{"formula": "aqueous [ZnF(H2O)5]⁺", "case": "octahedral, singlet", "xc": "B3LYP-D4/C-PCM with 12 explicit outer waters", "average Zn–F bond length [Å]": 2.073, "average Zn–OH₂ bond length [Å]": 2.151, "number of hydrogen bonds accepted from the solute by outer-shell water molecules": 10, "nHB accepted from outer-shell waters": 6}
{"formula": "[ZnF2(H2O)4] in water", "case": "octahedrally coordinated, singlet spin state", "xc": "B3LYP-D4/C-PCM with 12 explicit outer waters", "average Zn–F bond length [Å]": 2.080, "average Zn–OH₂ bond length [Å]": 2.141, "number of hydrogen bonds accepted from the solute by outer-shell water molecules": 7, "nHB accepted from outer-shell waters": 7}